| Compound | Space group | Case | Method | Remark | Result | measured |
|---|---|---|---|---|---|---|
| Sn2HfGeSi2N8 | Pm | -0.8% biaxial strain in the (001) plane | DFT-LDA | - | mean electron mass 0.33 m_e | - |
| TiSi5N8 | I-4, no. 82 | at 6 GPa | DFT-LDA | - | change in volume -2.307 % | - |
| Ga7YP8 | P3m1 | - | MACE-MPA-0 (machine-learned potential) | - | volume 22 Å³/atom | - |
| monoclinic potassium hexachlorotellurate | - | - | GGA-PBEsol | - | theoretical smallest direct gap 2.909 eV | - |
| MgSnSe2 | P4/nmm, no. 129 | - | DFT-LDA | doubtful: the gap is so narrow that the bands may be inverted | hole mass (harmonic mean over directions) 0.834 m_e | - |
| cubic LaAlO3 | Pm-3m | - | GW (G0W0@PBE) | - | theoretical band gap 4.8 eV | LaAlO3 (perovskite, R-3c): band gap 5.6 eV |
| HfSiGe2 | P3m1, no. 156 | - | GGA-PBEsol | - | volume 24 Å³/atom | - |
| FeRhPdNi | Pmmm | - | MS2 | - | density of states within about 0.2 eV of the Fermi level 0.501 states/eV per atom; mean Fermi velocity 4.608 10⁵ m/s; spin polarisation near the Fermi level -13.28 %; largest spin moment on one atom 3.232 μB | - |
| LiBiHf2O6 | C2/m | - | MACE-MPA-0+D3(BJ) (machine-learned potential) | - | bulk modulus 33 GPa | - |
| orthorhombic NaH2N | - | +4.5% uniaxial deformation along [001] | GGA-PBEsol | - | mean electron mass 0.44 m_e | - |
| Co | Fm-3m | - | GGA-PBEsol | - | bulk modulus 241 GPa | bulk modulus 187 GPa (fcc) |
| RhCo | P-3m1, no. 164 | - | GGA-PBE | - | density of states within about 0.2 eV of the Fermi level 1.327 states/eV per atom; spin polarisation near the Fermi level -22.74 %; largest spin moment on one atom 1.892 μB | - |